DFT results

PBEsol gives cubic TaNbV$_{4}$ in F-43m a lowest zone-center optical phonon frequency (negative if imaginary) of 162.5 cm-1, an electron-phonon coupling constant λ of 0.991 and an electron mean free path (EMFP) at 300 K of 1.769 nm.
optB86b-vdW gives cubic PtSi$_{2}$ in Fm-3m a lowest zone-center optical phonon frequency (negative if imaginary) of 246.9 cm-1.
r2SCAN gives monoclinic InHBr in C2/m a lowest zone-center optical phonon frequency (negative if imaginary) of -87.04 cm-1, an average high-frequency dielectric constant of 3.744 and a directionally averaged long-wavelength refractive index of 1.935.
PBEsol predicts that tetragonal InAl$_{2}$N$_{3}$ in I-4m2 (external pressure of 10 GPa) has a lowest zone-center optical phonon frequency (negative if imaginary) of 152.6 cm-1, a mean κ$_{lat}$ (T = 300 K) of 104.2 W/m·K, a 300 K lattice thermal conductivity (LTC) transverse to the c axis of 130.3 W/m·K and a Tr(κ$_{L}$)/3 at 300 K with zero isotopic mass variance of 105.0 W/m·K.
r2SCAN gives trigonal CoAuCu in P3m1 a lowest zone-center optical phonon frequency (negative if imaginary) of 67.03 cm-1.
r2SCAN+D3(BJ)-ATM predicts that K2HfCl4Br2 in I4/m has a lowest zone-center optical phonon frequency (negative if imaginary) of 35.62 cm-1, an average high-frequency dielectric constant of 2.955, a directionally averaged long-wavelength refractive index of 1.719 and an optical birefringence (extraordinary minus ordinary) of 0.043.
PBEsol gives orthorhombic BiNbO$_{4}$ in Cmc2$_{1}$ (ε = +2.25% along [010], all other strain components zero) a lowest zone-center optical phonon frequency (negative if imaginary) of -96.36 cm-1, an average high-frequency dielectric constant of 6.526 and a directionally averaged long-wavelength refractive index of 2.555.
r2SCAN gives rhombohedral Bi in R-3m ((11-20) biaxial strain, ε$_{∥}$ = +1.6%, ε$_{⊥}$ = 0) a lowest zone-center optical phonon frequency (negative if imaginary) of 88.29 cm-1.
PBEsol gives NbNiPt in C2/c (+4.5% biaxial strain in the (001) plane) a lowest zone-center optical phonon frequency (negative if imaginary) of 78.20 cm-1.
MACE-MPA-0 (machine-learned potential) gives triclinic BaAl$_{2}$SiSe$_{6}$ in P1 ((010) biaxial strain, ε = -1.2%) a lowest zone-center optical phonon frequency (negative if imaginary) of 43.41 cm-1.
r2SCAN predicts that rhombohedral Fe$_{2}$O$_{3}$ in R-3c (remark: doubtful: the run may have ended in a false, metastable or unconverged electronic or spin state) has a lowest zone-center optical phonon frequency (negative if imaginary) of -591.4 cm-1.
r2SCAN gives monoclinic Mg$_{2}$CdHgSe$_{4}$ in Pm a lowest zone-center optical phonon frequency (negative if imaginary) of 19.81 cm-1.
PBEsol gives trigonal In$_{2}$Al$_{2}$PAs$_{3}$ in P3m1 a lowest zone-center optical phonon frequency (negative if imaginary) of 35.61 cm-1, a mean κ$_{lat}$ (T = 300 K) of 12.42 W/m·K, a 300 K lattice thermal conductivity (LTC) transverse to the c axis of 14.60 W/m·K, a lattice thermal conductivity κ$_{L}$ along c at 300 K of 8.051 W/m·K and a Tr(κ$_{L}$)/3 at 300 K with zero isotopic mass variance of 12.43 W/m·K.
MACE-MPA-0 (machine-learned potential) predicts that triclinic SnGe$_{7}$Si$_{4}$ in P1 ((001) biaxial strain, ε = +0.8%) has a lowest zone-center optical phonon frequency (negative if imaginary) of 72.03 cm-1.
HSE06 predicts that tetragonal HfAg$_{2}$ in P4/nmm (external pressure of 2.5 GPa) has a lowest zone-center optical phonon frequency (negative if imaginary) of 66.49 cm-1.
PET-MAD-S 1.6 (machine-learned potential) gives orthorhombic Mo$_{5}$Pt$_{3}$ in Cmmm a lowest zone-center optical phonon frequency (negative if imaginary) of 72.21 cm-1.